Formula; Symmetry; Functional; Cr-site bond length averaged over the 12 nearest neighbours [Å]
monoclinic Ir₁₀CrTa; C2/m, monoclinic; r2SCAN; 2.708